Computed values

According to r2SCAN-D4//ωB97X-D3(BJ), dissociative ionization of gaseous MnO(OH)₂ by electron impact to give MnO(OH) + OH⁺ + 2 e⁻ (remark: not checked against measurements) has a 0 K thermochemical threshold energy of 16.78 eV.
According to TASK, a •Si≡Si_3 centre near the interface of Si(001)/SiO₂/La:HfO₂ (0.7 Å deep in Si, interface 4, bottom Si(001)/SiO₂ interface) (remark: one site in one model; one charge is only metastable; the same calculation in HSE06 failed its lab check) has a +1/0 trap level above the silicon valence band edge of -0.06 eV.
At the HSE06 level, a F–H defect pair (Fᵢ–Hᵢ) in cubic indium oxide (charge +1, spin 1/2, about C1 symmetry, nucleus: In with 5 O at 2.10 to 2.21 Å and 1 F at 2.14 Å, 4.38 Å from the atom with the most spin) (remark: the defect's images may have set the spin's place; the isotropic part lacks core polarization) shows a principal ¹¹⁵In hyperfine coupling constant of smallest magnitude of -134 MHz, an intermediate-magnitude principal value of the ¹¹⁵In hyperfine tensor of -148 MHz and a principal ¹¹⁵In hyperfine coupling constant of largest magnitude of -150 MHz.
At the RPBE level, F diffusing interstitially in B1 titanium carbide (path: the lowest for long-range travel) (remark: a rival form or path lies close; not checked against measurements) shows a pressure derivative of the migration barrier, dE_m/dP of 2.7 Å³, a strain derivative of the migration barrier for biaxial strain in the (001) plane (tensile positive), minimum over orientations of -221 meV/%, a biaxial strain sensitivity of the activation energy for migration, (001) plane, tension positive, signed maximum over orientations of 20 meV/%, a (∂E_m/∂ε)_min over orientations, uniaxial stress along [100], tension positive of -89 meV/% and a (∂E_m/∂ε)_max over orientations, uniaxial stress along [100], tension positive of 105 meV/%.
At the ωB97M-V/SMD//B3LYP-D4 level, the aqueous cleavage of the Al-N bond of [Al(OH)3-NH2]⁻ (a cluster model of AlN in an alkali) by H2O2 (keeping its O-O bond) (3 further explicit waters, etchant at 1 mol/L, a path on which the metal first binds the new group) (remark: this method missed its lab check; includes the metal's uptake of water; the metal may hold too few waters) shows an E_el(reactant complex) − E_el(separated reactants) of -130.6 kJ mol⁻¹, an electronic energy of the first transition state (Al-O bond formation) relative to the separated reactants of -79.7 kJ mol⁻¹, a ΔE_el of the intermediate vs. separated reactants (scissile bond intact, new non-aqua ligand on the metal) of -133.8 kJ mol⁻¹, an electronic energy change from the isolated reactants to transition state 2 (Al-N bond dissociation) of -104.3 kJ mol⁻¹ and a relative electronic energy of the product complex (separated reactants set to zero) of -122.1 kJ mol⁻¹.
According to HSE06, an N dangling bond (backed by three Ga) with added F near the interface of Al2O3 on GaN(0001) (1.3 Å from the Al₂O₃/N-face GaN(0001̄) interface (interface 2), on the GaN side) (remark: one site in one model; the site was built around H, so may be tight; a lower structure may be missing; not checked against measurements) has a binding energy of F relative to a free F atom (positive if bound), charge state 0 before and after binding of 2.41 eV and an energy released on binding a free F atom when E_F lies at the top of the GaN valence band of 2.41 eV.
At the LAK + Landauer transport level, W substituting for Al at the (101)[010] symmetric tilt grain boundary in θ-CuAl2 (4.34 solute atoms per nm²) (remark: the same calculation in r2SCAN missed its lab check on pure metals' clean boundaries; a lower structure of the clean boundary exists; may not be converged) shows a ΔRA relative to the clean boundary of 1.11 fΩ m², an area-normalized resistance of 1.78 fΩ m², an average probability of electron reflection of 63.1 % and a conductance per area from the Landauer formula of 0.3533 ×10¹⁵ S/m².
At the PBE0-D3(BJ)//ωB97X-D3(BJ) level, the gas-phase dissociative electron attachment e⁻ + SiH2(OSiMe3) → SiH2⁻ + OSiMe3 (remark: not checked against measurements) shows a 0 K thermochemical threshold energy of 3.29 eV.
At the r2SCAN+rVV10//rev-vdW-DF2 level, an adlayer of atomic O on Al/Ir-terminated IrAl(110) (1.02 nm² cell) (remark: not checked against measurements) shows a ΔE_f per adsorbate at 1.0 nm^-2 vs. O₂(g), mean of -2.85 eV, a ΔE_f per adsorbate at 3.9 nm^-2 vs. O₂(g), mean of -3.12 eV, a ΔE_f per adsorbate at 5.9 nm^-2 vs. O₂(g), mean of -3.11 eV and a ΔE_f per adsorbate at 7.8 nm^-2 vs. O₂(g), mean of -3.11 eV.
At the r2SCAN+rVV10 level, Zn and Ge co-doped wurtzite AlN (12.5% and 12.5% of cation sites, respectively) (fully relaxed Al₃₆Zn₆Ge₆N₄₈ supercell, one special quasi-random structure) shows a volume per cation site of 21.28 Å³, a c/a lattice parameter ratio of 1.613 and an average internal cell parameter u, in units of c of 0.3798.
According to ωB97M-V//ωB97X-D3(BJ), gaseous SH(OMe) (name: hydrido(methoxo)sulfur) (remark: not checked against measurements; spin-contaminated) has a vertical photodetachment energy of the anion of 2.30 eV.
At the HSE06 level, an interstitial Co atom in 4H-silicon carbide (spin state with total moment 2 μB for defect charge +1 and 1 μB for defect charge 0, metastable form of the defect at charge +1) (remark: one charge is never the lowest (negative U)) shows a (1+/0) charge transition level above the VBM of 1.54 eV and a (1+/0) charge transition level below the CBM of 1.61 eV.
According to rev-vdW-DF2, an adsorption layer of SiH₃ on the (021) facet of TiSi₂ (C49 phase, silicon termination, cell edges a < c < b) (surface cell area 1.36 nm²) has a WF at 8.8 per nm² of 4.58 eV, a mean Bader partial charge summed over each adsorbate, at 8.8 adsorbates per square nanometer of -0.09 e, a WF at 9.6 per nm² of 4.48 eV and a mean Bader partial charge summed over each adsorbate, at 9.6 adsorbates per square nanometer of -0.13 e.
According to HISS, an O vacancy holding one H in amorphous In-Ga oxide (In:Ga = 1:2) (mean over sites) (remark: a learned potential made the glass; not checked against measurements) has an energy of reaction per H for incorporation of H from H₂ gas into the vacancy, q = 0 before and +1 after filling, E_F at CBM (negative = exothermic) of 0.02 eV and an energy of reaction per H for incorporation of H from H₂ gas into the vacancy, q = +2 before and +1 after filling, E_F at CBM (negative = exothermic) of -1.13 eV.
At the HSE06 ΔSCF on r2SCAN geometries level, an O–O defect pair (Oᵢ–Oᵢ) in beta-silicon nitride (charge 0, on the N site with 3 Si at 1.73 to 1.74 Å, atom: N with 1 N at 1.25 Å and 1 Si at 1.72 Å, part of the defect) (remark: such values missed their lab check) shows a ΔE_B(N 1s) relative to the perfect-crystal N site average of 1.78 eV.
According to r2SCAN, an In atom (bonded to 5 O at 2.08 to 2.30 Å) in a-InGaZnO (In:Ga:Zn = 1:3:2) (no defects, quench #5) (remark: such values missed their lab check, which had only other elements; a learned potential made the glass; the sign means little, as η is near 1) has a ¹¹⁵In quadrupole coupling C_Q (eQV_zz/h) of -272 MHz and a η (EFG) of 0.94.
At the HSE06 on r2SCAN geometries level, an O atom (bonded to 1 In, 1 Ga and 1 Zn at 1.82 to 2.08 Å) in amorphous InGaZnO4 of low density (5.24 g/cm³) (defect-free, quenched sample 7) (remark: such values missed their lab check; a learned potential made the glass) shows a NQCC C_Q for ¹⁷O of 4.59 MHz.
According to LAK, CaCu5-type Cu₅Sr (space group P6/mmm) (remark: not checked against measurements) has a Sharvin conductance per unit area through the (0001) plane of 0.846 ×10¹⁵ S/m², a Sharvin conductance per unit area through the (101̄0) plane of 0.575 ×10¹⁵ S/m², a Sharvin conductance per unit area through the (112̄0) plane of 0.600 ×10¹⁵ S/m², a Sharvin conductance per unit area through the (101̄1) plane of 0.803 ×10¹⁵ S/m² and a mean ballistic G/A, averaged over all planes of 0.711 ×10¹⁵ S/m².
According to r2SCAN + harmonic transition-state theory, P migration by the interstitial mechanism in Rh (space group Fm-3m) (under 1 bar of P2, as if the solution stayed dilute and no compound formed) (remark: not checked against measurements; the small cell strains the saddle, raising its energy) has a log₁₀[Φ/(atoms m⁻¹ s⁻¹)] at 100 °C of -8.4, a log₁₀[Φ/(atoms m⁻¹ s⁻¹)] at 400 °C of 3.2 and a log₁₀[Φ/(atoms m⁻¹ s⁻¹)] at 800 °C of 8.6.
According to PBEsol + Boltzmann transport, palladium zinc phosphide (Pd₅ZnP) (space group P4/mmm) (remark: the same calculation in r2SCAN missed its lab check) has a phonon-limited electrical resistivity along a at 373 K of 18.9 uOhm cm, a phonon-limited electrical resistivity along c at 373 K of 14.8 uOhm cm and a direction-averaged phonon-limited resistivity at 373 K of 17.3 uOhm cm.
According to r2SCAN+rVV10, Mg and Ta co-doped wurtzite AlN (16.7% and 8.33% of cation sites, respectively) ((0001) layer biaxially strained by +1%, one quasi-random Al₃₆Mg₈Ta₄N₄₈ structure, one polar domain) (remark: this method missed its lab check) has a d33,eff of a clamped film along the film normal of 8.14 pm/V.
At the r2SCAN with HSE06 band edges level, Zr-site Ca in ferroelectric orthorhombic zirconia (remark: a further charge may be stable) shows a max. stable charge state q of 0.00 e and a q_min (lowest stable charge state) of -2 e.
At the ωB97M-V//ωB97X-D3(BJ) level, gaseous Y(OMe)3 (name: trimethoxoyttrium) shows an oxygen 2p content of the orbital vacated by vertical electron removal of 79 %, a hydrogen 1s content of the orbital vacated by vertical electron removal of 14 %, a carbon 2p content of the orbital vacated by vertical electron removal of 5 % and an RMS radius of the orbital vacated by vertical ionization of 2.7 Å.
At the r2SCAN level, an interstitial Cu atom in silicon-I (total spin moment of 0 μB in the +1 charge state and 1 μB in the 0 charge state) (remark: depends on the cell's size; such energies were too low in their lab check) shows a photon energy of vertical emission on electron capture at charge +1, if radiative of 0.11 eV, a vertical optical transition energy for electron ionization at q = 0 of 0.13 eV, a vertical emission energy for radiative hole capture at charge state 0 of 0.65 eV and a vertical photoionisation energy for hole release from charge state +1 of 0.66 eV.
At the r2SCAN level, a Ga atom (bonded to 4 O at 1.81 to 1.90 Å) (the higher in coupling of 2 such) in a-InGaZnO (In:Ga:Zn = 2:2:1) (no defects, quench #3) (remark: such values missed their lab check; a learned potential made the glass) shows a ⁷¹Ga quadrupole coupling constant (C_Q) of 18.4 MHz and a η (EFG) of 0.44.
According to r2SCAN+rVV10, EtSH adsorbed on amorphous Si2N2O with 1.7 NH2, 3.4 OH and 3.4 NH per nm² (molecularly adsorbed at 0.85 per nm²) (remark: not checked against measurements; one small patch, and a learned potential made the glass; the surface is metastable, as it has a lower form) has a binding energy to the surface (negative if bound) of -0.55 eV.
At the transition-state theory on rev-vdW-DF2//r2SCAN+rVV10 level, the reaction O-H* + Hf(NEtMe)4 → O-Hf(NEtMe)3* + HNEtMe (Hf(NEtMe)4 = tetrakis(ethylmethylamido)hafnium) on a-WO₃ surface (4.1 OH nm⁻²) representing the native oxide of tungsten (supercell area 1.46 nm², p_gas = 10 Pa) (remark: this method missed its lab check on sticking probabilities; an upper limit; no saddle was found; one patch of a glass that a learned potential made) shows a log10 of the site-normalized net reaction rate in s⁻¹ at 150 °C, with competing channels neglected of 4.1, a log10 of the site-normalized net reaction rate in s⁻¹ at 250 °C, with competing channels neglected of 4.1, a log10 of the site-normalized net reaction rate in s⁻¹ at 350 °C, with competing channels neglected of 4.0 and a log10 of the site-normalized net reaction rate in s⁻¹ at 450 °C, with competing channels neglected of 4.0.
According to ωB97X-D3(BJ), gaseous GaMe3(OMe2)⁺ (doublet, cation of: (dimethyl ether)trimethylgallium) has a highest Hirshfeld spin population on one methyl ligand of 0.77 and a Hirshfeld spin population on the dimethyl ether ligand of 0.01.
At the LC-ωPBE-D3(BJ)/SMD//B3LYP-D4 level, HF/H₃O⁺-mediated cleavage of the Ge–N bond in aqueous solution (oxidised germanium nitride surface modelled as a Ge(OH)₃-NHGe(OH)₃ cluster) (3 additional explicit water molecules, 1 M preassociated etchant, associative pathway) (remark: this method missed its lab check) shows a ΔG(separated reactants → reactant complex) at 25 °C of 13.8 kJ mol⁻¹, a free energy of the Ge–F bond-forming transition state TS1 relative to the isolated reactants at 25 °C of 20.3 kJ mol⁻¹, a ΔG(INT) vs. separated reactants (adduct, 25 °C) of -26.5 kJ mol⁻¹, a Gibbs energy of the Ge–N cleavage transition state (TS2) at 25 °C measured from the reactants at infinite separation of 10.5 kJ mol⁻¹ and a ΔG_PC relative to isolated reactants (T = 25 °C) of -37.2 kJ mol⁻¹.
At the HSE06 on r2SCAN geometries level, the threading edge dislocation (TED) in gallium nitride (space group P6₃mc) (Burgers vector 1/3⟨11-20⟩, line along [0001], glide plane (1-100), core structure: 8 ring, dipole array with cores 18 Å apart) (remark: the same calculation in r2SCAN missed its lab check) shows a core energy relative to the lowest-energy core structure in r2SCAN of 0.137 eV/Å.
At the ωB97X-D3(BJ) level, the gas-phase abstraction MoO2(acac)2 + H → MoO2(CH3C(O)CHC(CH2)O)(acac) + H2 (acac: acetylacetonate) shows an internuclear separation of the reacting C–H bond in the first reactant of 1.10 Å, a Mayer bond order of the reacting C-H bond in the first reactant of 0.95, a q_Hirshfeld(Mo) in the first reactant of 0.93 e and a C Hirshfeld charge (reaction site, first reactant) of -0.11 e.
At the r2SCAN + transition-state theory with a kT/h prefactor level, a dangling bond on an N atom bonded to two Si, near Si₃N₄/polar-Al₀.₂₅Ga₀.₇₅N interfaces (3.3 Å into the amorphous Si3N4 from interface 2, the N face, (000-1), of Al0.25Ga0.75N against Si3N4, total charge 0, reaction: N• + H2 → N-H + H) (remark: one path at one site in one model; the released atom ends up bonded, not free; more than one step, with one saddle converged; not checked against measurements) shows a log10 of the ZPE-corrected reverse rate constant in s⁻¹ at 125 °C of -6.1 and a log10 of the ZPE-corrected reverse rate constant in s⁻¹ at 400 °C of 1.9.